Calculated properties

## scheelite SrWO4 [I41/a], +3% shear strain between [001] and [100]
vdW-DF results
mean electron effective mass: 2.55 electron masses

## CdWN2 [No. 194], cell parameters taken from ZnWN2
hybrid DFT (HSE06) results
remark: doubtful
mean electron effective mass: 0.34 electron masses

## C7H8As2O2 [No. 9]
HSE06+D3 results
mean electron effective mass: 0.73 electron masses

## LiNbO3-type ZnGeO3 [R3c]
TASK results
mean electron effective mass: 0.29 electron masses

## Ge2H12B2N2 [No. 14]
DFT (LDA) results
mean electron effective mass: 0.69 electron masses

## C18H10Cl2O2S2 [No. 2], under an applied pressure of 1 GPa
TASK results
remark: doubtful
mean electron effective mass: 5.49 electron masses

## YOBr [No. 129]
r2SCAN+rVV10 results
mean electron effective mass: 0.64 electron masses

## PbMgLa2O5 [No. 71]
DFT (r2SCAN) results
mean electron effective mass: 0.47 electron masses

## Pb3SnTe4 [No. 12], biaxial ε_∥ = -1%, (001) plane
MS2 results
remark: doubtful
mean electron effective mass: 0.13 electron masses

## C6H4ClN3 [No. 2], under an applied pressure of 0.5 GPa
r2SCAN+D3(BJ) results
remark: doubtful
mean electron effective mass: 3.51 electron masses

## C5H4N2O2 [No. 11]
DFT (LDA) results
mean electron effective mass: 3.06 electron masses

## BiSbO4 [No. 141], cell parameters taken from BiVO4
hybrid DFT (HSE06) results
mean electron effective mass: 0.78 electron masses

## Pb2SrCaTe4 [No. 10]
hybrid DFT (HSE06) results
mean electron effective mass: 0.21 electron masses

## Zr2PtS6 [No. 12], under an applied pressure of 6 GPa
rVV10 results
remark: doubtful
mean electron effective mass: 1.39 electron masses

## CaC2 [No. 139], +4.5% (001) biaxial strain, out-of-plane dimension fixed
optB88-vdW results
mean electron effective mass: 0.48 electron masses

## β-BeO, -1% [100] uniaxial strain
r2SCAN-L results
mean electron effective mass: 0.60 electron masses

## In2O3 [Pbcn], +1.2% shear strain between [001] and [010]
DFT-PBEsol results
mean electron effective mass: 0.14 electron masses
experiment: unstrained In2O3 (cubic, Ia-3): electron mass 0.3 m_e

## CsKTeSe [No. 156], cell parameters taken from CsRbTeSe
hybrid DFT (HSE06) results
mean electron effective mass: 0.34 electron masses

## RbMg4Sb3 [No. 123]
r2SCAN+D4 results
mean electron effective mass: 0.37 electron masses

## columbite-type SnO2, biaxial ε_∥ = -3%, (100) plane
optB88-vdW results
mean electron effective mass: 0.18 electron masses
experiment: unstrained SnO2 (rutile, P42/mnm): electron mass 0.24 m_e

## C3H5N3O8 [No. 36], under an applied pressure of 8 GPa
rVV10 results
remark: doubtful
mean electron effective mass: 6.68 electron masses

## BaSc2S4O12 [No. 2], cell parameters taken from BaSc2Se4O12
DFT (r2SCAN) results
remark: doubtful
mean electron effective mass: 1.69 electron masses

## Cu2CdSiTe4 [No. 40], [100], [010] shear strain component = +2.25%
hybrid DFT (HSE06) results
mean electron effective mass: 0.19 electron masses

## Cs2TlAlCl6 [No. 225]
GLLB-SC results
mean electron effective mass: 0.51 electron masses

## C17H22B10 [No. 2]
HSE06+D3 results
remark: doubtful
mean electron effective mass: 5.56 electron masses

## Ge6H22N2O6P2 [No. 14]
r2SCAN+D3(BJ) results
mean electron effective mass: 0.97 electron masses

## LiIn5S4Se4 [No. 111], -2% [110] uniaxial strain
DFT-PBEsol results
mean electron effective mass: 0.14 electron masses

## Ca5TaSb3O15 [No. 156]
DFT-PBEsol results
mean electron effective mass: 0.41 electron masses

## Zn3SSeTe [No. 44], -3% [010] uniaxial strain
DFT-PBEsol results
mean electron effective mass: 0.11 electron masses

## AgBi3O6 [P2/m], on the lattice of CuBi3O6
DFT-PBEsol results
remark: doubtful
mean electron effective mass: 1.18 electron masses

## SiH3F [No. 14], [001], [010] shear strain component = +1.5%
HSE06+D3 results
mean electron effective mass: 0.98 electron masses

## IrSbTe [P213], +1% biaxial strain in the (111) plane
DFT-PBEsol results
mean electron effective mass: 0.69 electron masses